Calculations on a surface Cu atom (bonded to 9 Cu, and to C of the adsorbate; 0.1 Å above the adsorbate-free surface's top heavy atom; one of 6 alike) beside reacted InMe3 (split into CH3In (on Cu) and 2 × CH3 (on Cu)) on clean Cu(111) (adsorbed at a surface density of 1.14 × 10¹⁴ per cm²) with r2SCAN+rVV10 (remark: other products may be lower) yield a shortest bond length Cu-Cu of 2.49 Å, a longest bond length Cu-Cu of 2.56 Å and a bond length Cu-C (to the adsorbate) of 2.19 Å.